## an O vacancy in a stack of amorphous HfO2 between TaN(001) electrodes with 4.8 more O per nm², 2.0 Å from the electrode's outer plane at interface 1, at a site bonded to 2 Hf + 1 Ta, 8.0×10¹³ per cm²
DFT-HSE06 results
remark: one site in one model; includes another atom's leaving its site; only metastable here; only its sign was checked against measurements
change in the barrier to electrons at the gate electrode (positive when the effective work function goes up): -0.05 eV

## interstitial H near the a-HfO2/a-InGa3Zn2O8 interface, 1.1 Å into the amorphous InGa3Zn2O8 from interface 1, bonded to 1 O at charge +1, bonded to 2 Zn at charge -1
DFT-HSE06 results
remark: one site in one model
total spin magnetization in charge state -1: 0.00 Bohr magnetons
H–Zn bond length, the shortest bond of the H atom, in charge state -1: 1.725 angstrom
intrinsic atomic orbital (IAO) partial charge of H in charge state -1: -0.53 e

## RuTi (Pm-3m), H trapped at a vacancy of Ru, H next to 1 Ru and 4 Ti, including the vacancy's formation, H taken from H2 gas, removed Ru referred to the pure element
PBEsol on rescaled r2SCAN geometries results
remark: not checked against measurements
heat of solution without zero-point correction: 2.16 eV
solution energy including r2SCAN zero-point energy: 2.23 eV

## cubic gallium(III) arsenide (F-43m, No. 216), Ga vacancy at the As core of the 90° Shockley partial, Burgers vector 1/6⟨112⟩, line along ⟨110⟩, glide plane (111), core structure: glide set, with the double-period reconstruction, one defect per 16.0 Å of line
DFT-r2SCAN results
lowest-energy site to core center distance (q = -3): 0.7 angstrom
excess Voronoi volume of its most stable site in the clean dislocation core, for charge state -3: 3.0 %

## (10-10) face of beta-Si3N4 carrying 4.5 NH2 and 4.5 NH groups per square nanometer, etch step (*N)3Si(NH2) + HCl(g) → (*N)3SiCl + NH3(g) (HCl replacing NH2), 1.32 nm² cell
HSE06-D3(BJ)//r2SCAN+rVV10 results
calculated HOMO–LUMO gap of the thin slab before the step, including surface states: 4.68 eV
E_HOMO − E_vac of the slab before reaction: -5.51 eV
vacuum-referenced lowest unoccupied eigenvalue of the slab prior to the step: -0.84 eV
calculated band gap Eg of the thin slab after reaction (surface states included, any gas-phase product removed): 4.91 eV
highest occupied orbital energy ε_HOMO of the slab relative to E_vac (post-step, any volatile product removed): -5.81 eV
vacuum-aligned lowest unoccupied level of the product slab, free of gaseous products: -0.90 eV

## cubic molybdenum (Im-3m, No. 229), coherent twin boundary on (112), under 3% compressive strain along the plane's normal, counting the work against that constant stress
LDA on r2SCAN geometries results
remark: not checked against measurements
planar fault energy: 676 mJ/m²

## amorphous In-Ga-Zn-O (In:Ga:Zn = 2:1:2), O atom (neighbours Zn at 2.00 Å (which has 4 O), Zn at 2.03 Å (4 O), In at 2.08 Å (4 O), In at 2.20 Å (5 O); 2.93 Å from the defect) at an O vacancy (charge 0; the missing O was bonded to 2 In and 2 Zn; nearest metals Zn at 1.8 Å, In at 1.9 Å, Zn at 2.2 Å, In at 2.5 Å and In at 2.9 Å), 1 eV broadening, energy scale calibrated to ZnO's measured peak
r2SCAN with half a core hole results
remark: not checked against measurements; a learned potential made the glass; it may ionize in a larger cell
O K-edge absorption cross section at the 1st of 4 peaks: 1.15 Mb
oxygen K-edge photoabsorption cross section at peak 2 of 4: 1.05 Mb
oxygen K-edge X-ray absorption cross section at peak 3 of 4: 0.59 Mb
O K-edge absorption cross section at the 4th of 4 peaks: 0.53 Mb

## strained Si(001)-2x1:H (+1.5% in-plane, negative for compression), reaction Ge2H6(g) + H* → GeH3* + GeH4(g) (exchange with a surface group; the molecule's Ge atom gives one of its own H atoms to the leaving group, and takes the surface's) at a surface Si atom, 2.44 nm² cell
r2SCAN+rVV10 results
bond distance of the new Ge-Si bond in the product state: 2.37 angstrom
bond distance of the new Ge-H bond in the product state: 1.53 angstrom

## amorphous In-Ga-Zn oxide (In:Ga:Zn = 2:1:1), Ga atom (neighbours O at 1.82, 1.83 and 1.90 Å; H at 1.59 Å; nearest metal Ga at 3.07 Å; 1.59 Å from the defect) at an O vacancy holding one H (charge -1; as H on metal; the missing O was bonded to 2 In and 1 Ga; nearest metals In at 1.9 Å, Ga at 2.1 Å, In at 2.3 Å, Zn at 2.7 Å and Zn at 3.2 Å)
r2SCAN ΔSCF results
remark: not checked against measurements; a learned potential made the glass; it may ionize in a larger cell; metals trap two of the electrons, and in HSE06 such forms are almost never as stable as charge +1; without the cell's charged background, about 0.2 eV higher per unit of positive charge
Ga 2p XPS binding energy shift vs. the mean over Ga atoms in the defect-free film: -0.30 eV

## amorphous InGaZnO4 quenched at 3 K/ps, O atom (bonded to 3 In and 1 Ga at 1.92 to 2.28 Å), defect-free, quenched sample 8
LAK on r2SCAN geometries results
remark: such values missed their lab check; a learned potential made the glass
C_Q(¹⁷O): -1.63 MHz

## wurtzite AlN with Ca on 8.33% of the cation sites and Hf on 8.33% of the cation sites, (0001) film at 0% biaxial strain, one quasi-random Al40Ca4Hf4N48 cell, single domain
r2SCAN+rVV10 results
remark: this method missed its lab check
d33,f along the film normal: 5.96 pm/V

## O-covered Ir(111) (0.25 ML, fcc sites, 2×2), surface O atom (bonded to C of the adsorbate; 1.9 Å above the adsorbate-free surface's top heavy atom) beside reacted CF (split into CO (with O from the slab, on Ir) and F (on Ir)), coverage 0.98 per nm²
PBEsol ΔSCF on r2SCAN+rVV10 geometries results
remark: its lab check passed, but had no case like this; other products may be lower
BE(O 1s) relative to the Fermi edge with single-line experimental calibration: 532.05 eV

## cubic aluminum antimonide (F-43m, No. 216), slip by 1/2[1-10] on (111), in the glide set
HSE06 on r2SCAN geometries results
remark: not checked against measurements
unstable stacking energy, atoms relaxed laterally as well as along the fault normal: 1143 mJ/m²

## orthorhombic Pca2_1 Hf0.5Zr0.5O2 with Al and Si on 12.5% and 6.25% of the cation sites and compensating V_O on 3.12% of the O sites, stress-free, one quasi-random Hf13Zr13Al4Si2O62 cell, single domain, axis 1 the long one and 3 along the polarization as counted from fluorite
r2SCAN+rVV10 results
remark: not checked against measurements; the polar phase is strongly distorted; functionals disagree widely
d33,f with in-plane substrate clamping, along c: -6.08 pm/V

## *WCl2 → *WCl + *Cl over W(110)
rev-vdW-DF2 results
remark: this method missed its lab check
activation energy from the adsorbed reactant: 0.74 eV

## the gas-phase ion-pair formation e⁻ + ZrOBr2 → ZrOBr⁺ + Br⁻ + e⁻
r2SCAN-D4//ωB97X-D3(BJ) results
remark: not checked against measurements
minimum energy thermochemically required for the reaction at 0 K: 8.24 eV

## near-interface Si dangling bond with one O and two Si back-bonds at SiO2-covered Si0.75Ge0.25(001) strained to Si, 0.7 Å into the Si0.75Ge0.25 from interface 2, total charge 0, reaction: Si-H + HF → Si-F + H2
DFT-r2SCAN results
remark: one path at one site in one model; an end point may not be fully relaxed; the products have a lower arrangement; not checked against measurements
reverse reaction barrier: 1.48 eV
reaction energy, ΔE: -0.25 eV

## amorphous SiO2 with 4.1 OH/nm², reaction O-[C5H13O2Si]* + HfI4 → O-HfI3* + [C5H13O2Si]I at a full inhibitor layer of trimethoxy(propyl)silane (bound by Si(nPr)(OMe)3 + H* → SiC5H13O2* + CH4O; 2.8 per nm²), 1.45 nm² cell, gas at 10 Pa
transition-state theory on optB88-vdW//r2SCAN+rVV10 results
remark: not checked against measurements; a higher saddle may lie on the way; an unconfirmed saddle; one patch of a glass that a learned potential made; the separated products may be too high; the slab has a lower form; with estimated vibrations
log₁₀ of the net reaction rate per surface site (s⁻¹) at 150 °C, side reactions ignored: -30.3
log₁₀ of the net reaction rate per surface site (s⁻¹) at 250 °C, side reactions ignored: -24.7
log₁₀ of the net reaction rate per surface site (s⁻¹) at 350 °C, side reactions ignored: -20.9

## gaseous NbO(OH)⁻, quartet, anion of: hydroxooxoniobium
ωB97M-V//ωB97X-D3(BJ) results
remark: the doublet is spin-contaminated, so the true gap may differ much; a ground state's spin is unsure
ΔEel(quartet → doublet): 0.08 eV

## GeO2 on (001) germanium (model 2), Ge atom (bonded to 1 O at 1.78 Å and 3 Ge at 2.43 to 2.44 Å; 2.4 Å from the defect's centre; 0.8 Å into the Ge from the interface) at a Ge dangling bond (backed by two O and one Ge) (charge +1; 0.2 Å into the amorphous GeO2 from the interface) in a stack
HSE06 ΔSCF results
remark: atoms' shifts narrowly missed their lab check; one small model of the interface
Ge 2p BE shift vs. the same atom without the defect: 0.63 eV

## TiN(111) with a mixed O/OH termination (O:OH = 2:1) filling all sites of the next N layer, N atom (in C5H9N2, which has no bond to the surface; bonded to 3 C; one of 2 alike) of reacted 1,3-dimethylimidazol-2-ylidene (turned into C5H9N2 (with H from the slab, with no bond to the surface)), coverage 1.08 per nm²
RPBE ΔSCF on r2SCAN+rVV10 geometries results
remark: its lab check passed, but had no case like this; an idealized termination; other products may be lower; the hole is probably overscreened in this small cell; a charge-transfer final state, so the main line may lie higher
BE(N 1s) relative to the Fermi edge with single-line experimental calibration: 401.81 eV
N 1s CLS relative to the substrate component: 4.59 eV

## amorphous HfO2 with 6.7 OH/nm², (cyclopentadienyl)tris(dimethylamido)hafnium adsorbed on a full inhibitor layer of butylphosphonic acid (bound by BuPO3H2 + OH* → PC4H10O3* + H2O; 3.3 per nm²), 1.19 nm² cell
transition-state theory on rev-vdW-DF2//r2SCAN+rVV10 results
remark: not checked against measurements; one patch of a glass that a learned potential made; with estimated vibrations
Arrhenius activation energy for molecular desorption (250 °C): 0.67 eV
common logarithm of k_des in s⁻¹ for the molecularly adsorbed species leaving intact at 150 °C: 11.1
common logarithm of k_des in s⁻¹ for the molecularly adsorbed species leaving intact at 250 °C: 12.6

## gas-phase reaction Ge(SiCl3)Cl3 → GeCl3 + SiCl3
a collision-limit estimate on PBE0-D3(BJ) results
remark: not checked against measurements
upper bound on log10(k∞/s⁻¹) at 200 °C: -10.3
upper bound on log10(k∞/s⁻¹) at 300 °C: -5.0
upper bound on log10(k∞/s⁻¹) at 400 °C: -1.3

## the gas-phase dissociative electron attachment e⁻ + IrH2Cl2 → IrH2Cl⁻ + Cl
ωB97M-V//ωB97X-D3(BJ) results
remark: not checked against measurements
minimum energy thermochemically required for the reaction at 0 K: 0.82 eV